Simulation summary

RPBE//rev-vdW-DF2 gives the dissociation of adsorbed CCHCHCHCHC into adsorbed CHCHCHC and adsorbed CHC on the Ru/Si-terminated (110) surface of CsCl-type RuSi (remark: not checked against measurements) a reaction energy (each species adsorbed separately) of 0.97 eV. r2SCAN+rVV10//rev-vdW-DF2 gives the loss of one F atom from adsorbed SiF3 to the Mo(111) surface, leaving SiF2* and F* (remark: not checked against measurements) a reaction energy (each species adsorbed separately) of 0.15 eV. r2SCAN+rVV10 predicts that the reaction MoCl5 → MoCl4* + Cl* at a full inhibitor layer of (dimethylamino)trimethylsilane (bound by SiMe3(NMe2) → SiC5H14N* + ½ H2; 1.9 per nm²), less one molecule per cell, on bare Ru(0001) slab (1.57 nm² cell) (remark: not checked against measurements; other bonds change too) has a reaction energy (from the separated reactants to the adsorbed products) of -6.32 eV. r2SCAN+rVV10 gives the reaction Si-O + H2S → Si-SH + H-O of one molecule with one Si-O bond in glassy SiO2 (mean over 3 typical bonds) (remark: this method missed its lab check on reaction energies; a learned potential made the glass) a reaction energy (from the free gas and the empty glass, negative if favourable) of 1.44 eV. r2SCAN+rVV10//rev-vdW-DF2 gives the reaction Rh(acac)(CO)2* → Rh(acac)(CO)* + CO* on Si-terminated MnP-type RhSi(011) (axes b < a < c) (acac: acetylacetonate) (remark: this method puts whole depositions too far uphill) a reaction energy (each species adsorbed separately) of -0.23 eV. RPBE//rev-vdW-DF2 gives the splitting of CH2NH* into CH2* and NH* on the tetragonal MoSi2(112) surface with silicon as the outermost layer (remark: not checked against measurements) a reaction energy (each species adsorbed separately) of -0.49 eV. optB88-vdW//rev-vdW-DF2 gives cleavage of iodine from surface-bound SiHI2, with SiHI and I both staying adsorbed, on CoSi2(111) terminated by silicon (remark: not checked against measurements) a reaction energy (each species adsorbed separately) of -0.36 eV. RPBE//rev-vdW-DF2 gives the elementary step Al(N(CH3)2)3F* → Al(N(CH3)2)2F* + N(CH3)2* over the Al–Rh-terminated (110) surface of RhAl (remark: this method puts whole depositions too far uphill) a reaction energy (each species adsorbed separately) of -0.83 eV. optB88-vdW//rev-vdW-DF2 predicts that the splitting of surface-bound NH3 into surface-bound NH2 and one hydrogen adatom on the (001) face of beta-Mo2N terminated by molybdenum and nitrogen (remark: not checked against measurements; the program warned about an electronic state) has a reaction energy (each species adsorbed separately) of -0.20 eV. rev-vdW-DF2 gives the reaction TiNI* → TiI* + N* on N/Ti-terminated TiN(100) (remark: this method puts whole depositions too far uphill) a reaction energy (each species adsorbed separately) of 2.97 eV. r2SCAN+rVV10//rev-vdW-DF2 gives CuCl(ad) + B(ad) → Cu(ad) + BCl(ad) on Cu(111) (remark: this method puts whole depositions too far uphill) a reaction energy (each species adsorbed separately) of -0.73 eV. r2SCAN+rVV10//rev-vdW-DF2 gives the elementary step SiH3CH2CHCH2* → CH2CHCH2* + SiH3* on Si-terminated PtSi(011) (b < a < c setting) (remark: not checked against measurements) a reaction energy (each species adsorbed separately) of -0.67 eV. rev-vdW-DF2//r2SCAN+rVV10 predicts that the reaction C6H5S* + H* → PhSH at a full inhibitor layer of benzenethiol (bound by PhSH + NH2* → C6H5S* + NH3; 3.4 per nm²) on amorphous Si3N4, surface groups: 4.3 NH2/nm² + 4.3 NH/nm² (1.16 nm² cell) (remark: r2SCAN+rVV10 missed its lab check on layers' densities and losses; its edge-sharing tetrahedra may be unusually reactive; one patch of a glass that a learned potential made; the slab has a lower form) has a reaction energy (to the adsorbed products) of 2.76 eV, a reaction energy (to the separated products) of 3.56 eV and a desorption energy of the gaseous product of 0.79 eV. optB88-vdW//rev-vdW-DF2 predicts that dissociation of adsorbed WI4 into WI3* and I* on Si-terminated t-WSi2(112) (tetragonal) (remark: this method puts whole depositions too far uphill; the surface itself rearranges) has a reaction energy (each species adsorbed separately) of -1.70 eV. r2SCAN+rVV10//rev-vdW-DF2 predicts that the reaction Al(C2H5)3F* → Al(C2H5)2F* + C2H5* on Al/Ir-terminated IrAl(110) (remark: this method puts whole depositions too far uphill; a bond is so stretched that an adsorbate may be little more than its pieces) has a reaction energy (each species adsorbed separately) of -0.71 eV. optB88-vdW//r2SCAN+rVV10 gives the reaction O-H* + WF6 → O-WF5* + HF on Cu2O(100) with bridging OH at an areal density of 5.6/nm², standing in for copper's native oxide (1.43 nm² cell) (remark: not checked against measurements) a reaction energy (from the separated reactants to the adsorbed products) of -1.37 eV, a reaction energy (from the separated reactants to the separated products) of -0.80 eV and a desorption energy of the gaseous product of 0.56 eV.